DFT results

crystal & symmetry & theory & result \\
\hline
WScN$_3$ & P2$_1$/m & r2SCAN & electrons per atom (filled shells, Sc 3d) 1.3; band centre from the valence band top (filled shells, Sc 3d) -3.04 eV; electrons per atom (filled shells, W 5d) 3.4; band centre from the valence band top (filled shells, W 5d) -4.40 eV; electrons per atom (filled shells, N 2p) 4.1; band centre from the valence band top (filled shells, N 2p) -3.07 eV \\
Zn$_2$La & Imma & r2SCAN & colour CIELAB (L*) 83; colour CIELAB (a*) -3; colour CIELAB (b*) -1; colour CIELAB (C*) 3 \\
ZnCeRbSe$_3$ & Cmcm & r²SCAN+rVV10 & nearest neighbours (Zn–Se) 2.43 Å; nearest neighbours (Ce–Se) 2.96 Å; nearest neighbours (Rb–Se) 3.45 Å \\
ordered Ba0.5Ca0.5ZrO3 & Imm2 & r2SCAN & distance to the next valence band 0.08 eV \\
RhAc$_2$Cl & R$\bar{3}$m & r²SCAN+rVV10 & wavelength (dip in reflectance) 570 nm; reflectance (dip in reflectance) 29 % \\
MgSb2F8 & C2/m & r²SCAN+rVV10 & hydrostatic bulk modulus 30.7 GPa \\
Ag6Ga2Al3 & R-3m & r2SCAN & mean Bader charge (Ag) -0.42 e; mean Bader charge (Ga) 0.12 e; mean Bader charge (Al) 0.75 e \\
Sc4PtZn3 & P4/mmm & r2SCAN & states at the Fermi level 0.66 per eV per atom \\
Rh$_3$AlLi$_4$O$_8$ & R$\bar{3}$m & r2SCAN & mean Bader basin volume (Li) 3.0 Å³; mean Bader basin volume (Al) 3.2 Å³; mean Bader basin volume (Rh) 11.6 Å³; mean Bader basin volume (O) 11.9 Å³ \\
NiMoTi$_3$ & Cmcm & r2SCAN & unscreened plasma energy of free electrons 2.93 eV; least unscreened plasma energy over polarisations 2.01 eV; lowest plasmon 10.38 eV; plasmonic quality −ε1/ε2 at 633 nm 0.11; sunlight absorbed by an opaque piece 36 %; daylight through a 10 nm film 15 % \\
BiGaPt$_2$Hf$_2$ & I$\bar{4}$2d & r2SCAN & formation energy -0.92 eV per atom \\
Sc8NiIn3 & P63mc & r2SCAN & formation energy -0.45 eV per atom \\
Rh2UO6 (rhodium uranium oxide) & P4_2/mnm & r2SCAN & field gradient Vzz (Rh) 5.11 ×10²¹ V/m²; field gradient's asymmetry (Rh) 0.45 \\
Ga$_3$Co$_{14}$Y$_2$ & R3m & r2SCAN & formation energy -0.16 eV per atom \\
Ti$_3$MgLa$_2$Ba$_2$O$_{12}$ & R$\bar{3}$m & r2SCAN & density 6.09 g/cm³ \\
Pd$_3$Ca$_4$Sb$_8$ & P$\bar{4}$m2 & r²SCAN+rVV10 & absorption of a small sphere in water (400 to 700 nm) 38 μm²/μm³; absorption of a small sphere in water (700 to 1350 nm) 4.4 μm²/μm³ \\
ZnSc$_3$N & R$\bar{3}$c & r2SCAN & sunlight absorbed by an opaque piece 53 %; daylight through a 10 nm film 29 %; width of hyperbolic range 0.00 eV; mean interband ε2 from 800 to 2500 nm 21 \\
AlAcH$_6$ & R$\bar{3}$m & r2SCAN & energy above hull 0.0 meV/atom; cohesive energy 3.08 eV/atom; density 5.11 g/cm³; formation energy with spin-orbit coupling -0.435 eV/atom \\
rubidium superoxide & Immm & r2SCAN & quadrupole coupling size (O) 15.0 MHz; highest NQR line (O) 4.03 MHz \\
AgSc$_3$ & Imma & r2SCAN & calculated band gap 0.00 eV \\
Zn$_2$VTi & P4/mmm & r2SCAN & reflectance (450 nm) 53 %; reflectance (550 nm) 54 %; reflectance (633 nm) 54 %; reflectance (650 nm) 54 % \\
Zn$_3$Pt$_4$Ca$_2$ & Cmce & r2SCAN & electrons per atom (filled shells, Pt 5d) 9.4; band centre from the Fermi level (filled shells, Pt 5d) -3.09 eV; electrons per atom (filled shells, Zn 3d) 10; band centre from the Fermi level (filled shells, Zn 3d) -7.25 eV \\
CrMnFeGe & F-43m & r2SCAN & plasma frequency 3.28 eV; rms Fermi velocity 2.90 ×10⁵ m/s; resistivity times mean free path 14.1 ×10⁻¹⁶ Ω m²; spin polarisation of current 88 % \\
TaTe$_2$Cl$_2$ & C2/m & r²SCAN+rVV10 & hole mass (at 4° from [101]) 0.69 m_e; hole mass (at 9° from [10−1]) 3.3 m_e; hole mass (along b) 3.7 m_e \\